First-principles data

| Formula | Space group | Theory | Remark | Result | expt. |
|---|---|---|---|---|---|
| Hg2GeSiP4 | I-4 | HSE | - | computed E_g (direct) 1.42 eV; computed electronic band gap E_g with SOC included 1.41 eV | - |
| Ga2TeS2 | I41md | r²SCAN+rVV10 | - | computed E_g (direct) 2.56 eV | - |
| BaCdAl4O8 | Imm2 | HSE | - | computed E_g (direct) 5.53 eV; computed electronic band gap E_g with SOC included 5.09 eV; mass per unit volume 4.46 g/cm^3; formation energy ΔE_cp relative to the most competing phases 16 meV/atom | - |
| NiTi4V7O28 | R3 | HSEsol | - | computed E_g (direct) 2.31 eV; mass per unit volume 2.83 g/cm^3; formation energy ΔE_cp relative to the most competing phases 106 meV/atom | - |
| CsCd(NO3)Cl2 | P63/mmc | HSE | - | computed E_g (direct) 5.30 eV | - |
| CaTeO3 (calcium tellurite) | Pmmn | HSE06+D3 | - | computed E_g (direct) 4.12 eV; computed electronic band gap E_g with SOC included 4.11 eV; mass per unit volume 4.89 g/cm^3; formation energy ΔE_cp relative to the most competing phases 74 meV/atom | - |
| spinel ZnSc2O4 | - | HSE | - | computed E_g (direct) 4.88 eV | - |
| InAsTe3 | Cmc21 | HSE | - | computed E_g (direct) 0.88 eV | - |
| Cu2MgO4 | I41/a | HSE | - | computed E_g (direct) 2.21 eV; mass per unit volume 5.33 g/cm^3; formation energy ΔE_cp relative to the most competing phases 186 meV/atom | - |
| AcAs | Fm-3m | HSE | - | computed E_g (direct) 0.72 eV; computed electronic band gap E_g with SOC included 0.27 eV; mass per unit volume 7.55 g/cm^3 | - |
| BaTm2Se4 | Pnma | HSE | 4f levels left out | computed E_g (direct) 2.15 eV; computed electronic band gap E_g with SOC included 2.04 eV | - |
| zinc blende ZnS | - | HSE | - | computed E_g (direct) 3.37 eV | band gap 3.67 eV (sphalerite) |